Compound & System & Method & Remark & Thermochemical threshold energy at 0 K [eV] \\
\hline
gas-phase dissociative ionization e⁻ + Mo(acac) → Mo + acac⁺ (rearranged) + 2 e⁻ & acac: acetylacetonato & B2GP-PLYP-D3(BJ)//ωB97X-D3(BJ) & not checked against measurements; a ground state's spin is unsure & 11.61 \\